Simulation summary

Formula; Symmetry; Case; Theory; Remark; Result
a-Si2N2O surface with 1.7 NH2 nm⁻², 3.4 OH nm⁻² and 3.4 NH nm⁻²; -; Si3H8 adsorbed, 1.18 nm² supercell, gas pressure 10 Pa; transition-state theory on HSE06-D3(BJ)//r2SCAN+rVV10; "not checked against measurements; one patch of a glass that a learned potential made; the slab has a lower form"; log₁₀ of the equilibrium fractional surface coverage of the undissociated molecule at 250 °C, reactions excluded -6.9
Mo5Si3; I4/mcm; (100) surface plane, outer planes as cut: Mo2Si2/Mo2/Si2/Mo2 at depths of 0.0/0.7/1.6/2.2 Å, axes: 9.7 × 9.7 × 4.9 Å; optB88-vdW//rev-vdW-DF2; not checked against measurements; surface energy (at mid-range chemical potentials) 3.0 J/m^2
pristine NiSi(010) in the Pnma setting with b as the smallest lattice parameter; -; "Cl atom (in Cl3OW; bonded to W, and to Ni of the surface; one of 2 alike) of reacted WOCl4 (split into Cl3OW (on Ni and Si) and Cl (on Si)), surface coverage 0.89 nm⁻²"; RPBE ΔSCF on r2SCAN+rVV10 geometries; "its lab check passed, but had no case like this; the thin slab distorts; the surface is metastable, as it has a lower form; other products may be lower"; binding energy of the Cl 2p3/2 photoemission line (zero at the Fermi level, calibrated using one measured line) 198.46 eV
bare W(110) surface; -; ordered monolayer of the amine C4H11N (R-NH2 → RNH2*, R = butyl), Γ = 4.72 molecules nm⁻², 1/cell; rev-vdW-DF2; -; "number of gauche defects in the chains 0 per cell; avg. no. of bonds to substrate 1 per molecule; bond length between the molecule's anchoring N atom and the substrate W 2.32 Å"
gas-phase reaction IrCp(CO)(NCMe) → IrCp(NCMe) + CO; -; NCMe: acetonitrile; a collision-limit estimate on ωB97M-V//PBE0-D3(BJ); not checked against measurements; "upper-bound log10 k(p→∞) at 200 °C, with k in s⁻¹ -9.2; upper-bound log10 k(p→∞) at 300 °C, with k in s⁻¹ -4.4; upper-bound log10 k(p→∞) at 400 °C, with k in s⁻¹ -0.9"
reaction CF3CHO(g) → CF2CHO(g) + F(g); -; parent molecule: trifluoroacetaldehyde; CCSD(T)//ωB97X-D3(BJ); not checked against measurements; ΔE_diss(0 K) 4.93 eV
gas-phase reaction ZrCl(NMe2)3 → Zr(NMe2)3 + Cl; -; -; r2SCAN-D4//PBE0-D3(BJ); not checked against measurements; enthalpy of bond dissociation at 298 K 524.5 kJ/mol
methylated amorphous SiO2 (a model of SiOCH), with 2.8 Si-CH3 and 1.4 OH per nm²; -; "reaction iPrOH → OiPr* + H* (by O-H scission, opening one of the surface's Si-O bonds; iPrOH = isopropanol), 1.45 nm² cell"; r2SCAN+rVV10; "not checked against measurements; one patch of a glass that a learned potential made; the slab may have a lower form"; energy of the adsorbed products relative to the separated reactants -0.15 eV
step in which adsorbed CH3OH and adsorbed F react to give adsorbed CH3O and adsorbed HF on Rh(111); -; -; RPBE//rev-vdW-DF2; not checked against measurements; reaction energy with each species adsorbed separately -0.09 eV
pristine C54-TiSi2(001); -; "HfCl4 adsorbed on a full inhibitor layer of 3-hexyne (bound by hexyne → C6H9* + H*; 2.6 per nm²), less one molecule per cell,, 1.57 nm² supercell, gas pressure 10 Pa"; transition-state theory on optB88-vdW//r2SCAN+rVV10; "not checked against measurements; the slab has a lower form; with estimated vibrations"; log₁₀ of the equilibrium fractional surface coverage of the undissociated molecule at 250 °C, reactions excluded 0.0
clean Mo(110) surface; -; "MoO2Cl2 adsorbed on a full inhibitor layer of pivalic acid (bound by tBuCOOH → C5H9O* + O* + ½ H2; 2.6 per nm²), less one molecule per cell,, 1.54 nm² supercell, gas pressure 10 Pa"; transition-state theory on optB88-vdW//r2SCAN+rVV10; "not checked against measurements; with estimated vibrations"; log₁₀ of the equilibrium fractional surface coverage of the undissociated molecule at 400 °C, reactions excluded 0.0
gas-phase ion-pair dissociation e⁻ + TaCl2(NH2) → TaCl(NH2)⁺ + Cl⁻ + e⁻; -; -; PBE0-D3(BJ)//ωB97X-D3(BJ); "not checked against measurements; a ground state's spin is unsure"; thermodynamic threshold (T = 0 K) 8.44 eV
gas-phase reaction ZnH(NEtMe) → ZnH(NHMe) + C2H4; -; -; ωB97M(2)//PBE0-D3(BJ); not checked against measurements; ΔrH(298 K) 85.8 kJ/mol
HF adsorption complex on clean Ni(111); -; undissociated, 1.20 molecules/nm²; r2SCAN+rVV10; -; "adsorption-induced deformation energy of the surface 0.02 eV; molecular deformation energy on adsorption 0.01 eV; interaction energy between the deformed adsorbate and the deformed surface -0.29 eV; ΔE_c,nl on adsorption (nonlocal dispersion term) -0.09 eV; ΔZPVE upon adsorption 0.02 eV; highest harmonic vibrational frequency of the adsorbate 3733 cm-1"
O interstitial defect in amorphous InGaZnO4, cooling rate = 3 K/ps; -; Fermi energy at E_C, chemical potential set by ½O2; HISS; "a learned potential made the glass; not checked against measurements, and a related check on crystals missed"; "σ(E_f) over sites, q = 0 0.25 eV; σ(E_f) over sites, q = -2 0.33 eV"
gas-phase dissociative electron attachment e⁻ + HfCl2(NEtMe) → HfCl2 + NEtMe⁻; -; -; B2GP-PLYP-D3(BJ)//ωB97X-D3(BJ); "not checked against measurements; spin-contaminated"; thermodynamic threshold (T = 0 K) 3.62 eV
porous organosilicate glass (SiCOH) with two methyl groups to three Si (modelled as Si27C18O45H54); -; reaction Si-CH3 + H2O → Si-OH + CH4 of one molecule with one Si-CH3 bond, lowest found in a search over such bonds; r2SCAN on r2SCAN+rVV10 geometries; "the same calculation in r2SCAN+rVV10 missed its lab check on reaction energies; the glass is a bond-switching model"; ΔE_r (free gas + empty glass → reacted glass + free gaseous byproduct, < 0 if favorable) -1.36 eV
hydrogen-terminated silicon (111) with one Si-H bond per top-layer atom; -; etch step (*Si)3SiCl + H2O(g) → (*Si)2SiCl(OH) + *SiH (H2O breaking the Si-Si back bond), 1.15 nm² surface cell; r2SCAN+rVV10; this method missed its lab check on barriers; "energy barrier from the adsorbed reactants to the transition state 1.97 eV; saddle-point energy relative to the separated-reactant asymptote 1.81 eV; reverse barrier height 1.75 eV"
dissociation of an isolated ZrOBr molecule into ZrBr and O⁻ upon capture of a free electron; -; -; PBE0-D3(BJ)//ωB97X-D3(BJ); "not checked against measurements; a ground state's spin is unsure"; thermodynamic threshold (T = 0 K) 6.27 eV
a single Ir adatom at a close-packed step of fcc Co(100); -; -; transition-state theory on r2SCAN+rVV10 with RPBE's prefactor; "this method missed its lab check on barriers; the adatom is metastable, as it's lower once it enters or rearranges the surface; the prefactor is assumed, and may be tenfold off"; "k_ex,down per path (T = 25 °C) 1.4 s⁻¹; k_ex,down per path (T = 100 °C) 410 s⁻¹; k_ex,down per path (T = 250 °C) 250000 s⁻¹; k_ex,down per path (T = 400 °C) 8.9e+06 s⁻¹"
gaseous MoO(OH)⁻; -; triplet, anion of: hydroxooxomolybdenum; ωB97M-V//ωB97X-D3(BJ); the singlet is spin-contaminated, so the true gap is probably about twice this; electronic energy difference (singlet minus triplet) 0.39 eV
β-Si3N4; P63/m; interstitial Fe, charge +2, spin 2, about Ci symmetry, nucleus: Si with 4 N at 1.72 to 1.78 Å, 3.47 Å from the atom with the most spin, mean of 2 alike, the 3rd highest in isotropic coupling's size of 3 such; PBEsol on HSE06 geometries; the isotropic part lacks core polarization; "²⁹Si Fermi contact term -0.21 MHz; b(²⁹Si) (A∥ = a + 2b) -0.33 MHz"
AlH(N(CH3)2)2 adsorbed on Al-terminated Al3Ti(110); -; -; rev-vdW-DF2; -; "ΔZPVE on adsorption 0.05 eV; sum of net atomic Bader charges over the adsorbate -1.26 e; work function change upon adsorption at one adsorbate per 1.4 nm² -0.77 eV; highest harmonic wavenumber of the adsorbate 3015 cm-1"
gaseous Sc(OH)⁻; -; doublet, anion of: hydroxoscandium; ωB97X-D3(BJ); -; "Sc partial atomic charge (Hirshfeld) -0.63 e; charge on the hydroxy group from Hirshfeld population analysis -0.37 e; Hirshfeld spin on Sc 0.99; Hirshfeld spin density on the hydroxide ligand 0.01"
amorphous HfO2 surface bearing 6.7 OH groups per nm²; -; "tetrakis(dimethylamido)hafnium adsorbed on a full inhibitor layer of bis(dimethylamino)dimethylsilane (bound by SiMe2(NMe2)2 + H* → SiC4H12N* + C2H7N; 1.7 per nm²), 1.19 nm² supercell"; r2SCAN+rVV10; one patch of a glass that a learned potential made; "shortest hafnium–hydrogen distance, from the molecule to an inhibitor 3.09 Å; Hf height of the precursor above the pristine layer's top heavy atom 0.4 Å; net QTAIM (Bader) charge of the adsorbed species 0.01 e"
the reaction Al(CH3CH(CH2)CH3)(Cp)* → Al(CH3CH(CH2)CH3)* + (Cp)* on Al-terminated Al3Ta(110); -; -; rev-vdW-DF2; this method missed its lab check; activation barrier relative to the adsorbed reactant 0.57 eV
N-for-O substitution in the TiN(001)/a-Ta2O5/TiN(001) stack (excess O: 5.2 nm⁻²); -; 2.0 Å from the outermost atomic plane of the electrode at interface 1, coordinated by 1 Ta and 1 Ti, 8.6×10¹³ cm⁻²; DFT-PBEsol; "one site in one model; only its sign was checked against measurements"; ΔΦ_e, positive for increasing effective work function 0.08 eV
In-Zn-O in the amorphous phase (In:Zn at. ratio 2:1); -; "In atom (with a share of the trapped electrons; neighbours O at 2.05, 2.18, 2.19 and 2.30 Å; nearest metal In at 2.83 Å; 2.03 Å from the defect) at an O vacancy (charge 0; the missing O was bonded to 3 In; nearest metals In at 1.6 Å, In at 2.0 Å, In at 2.3 Å, In at 3.6 Å and In at 3.6 Å)"; LAK ΔSCF on r2SCAN geometries; "not checked against measurements; a learned potential made the glass; it may ionize in a larger cell"; In 3d chemical shift in binding energy, referenced to the average of all In sites in the defect-free film -0.42 eV
pristine RuAl(110); -; C atom (bonded to H, 2 C and Ru, and to Ru of the surface) of intact adsorbed Ru(EtCp)2, surface coverage 1.00 nm⁻²; PBEsol ΔSCF on r2SCAN+rVV10 geometries; "its lab check passed, but had no case like this; partly dissociated, with a bond stretched by over 18%; at best metastable, as a reacted form is lower"; binding energy of the C 1s photoemission line (zero at the Fermi level, calibrated using one measured line) 284.89 eV
chlorine-terminated Si(001)-2×1 surface with one phosphorus atom just beneath the reaction site; -; "reaction H2(g) + Cl* → H* + HCl(g) (exchange with a surface group; the two bonds swap partners) at a surface Si atom, 2.36 nm² surface cell"; r2SCAN+rVV10; -; d(H-Si) of the new bond, product 1.49 Å
dissociation of adsorbed C2H6 into adsorbed C2H5 and H on Mo/N-terminated β-Mo2N(001); -; -; rev-vdW-DF2; -; "length of the breaking C-H bond in the transition state 1.53 Å; ν_imag of the transition state (magnitude, slab frozen) 992 cm-1; net adsorbate charge at the transition state from Bader analysis -0.37 e; zero-point energy correction to the forward activation energy -0.14 eV"
the transition state of the gas-phase reaction CH3C(O)OH + Si(OCH3)(OSiH3)3 → CH3OH + Si(OSiH3)3(OC(O)(CH3)); -; "singlet path; second reactant: a molecular model of a methoxy group; surface modeled: silica"; ωB97X-D3(BJ); -; "forming Si–O bond length 1.80 Å; Si–O Mayer bond order (forming bond) 0.80"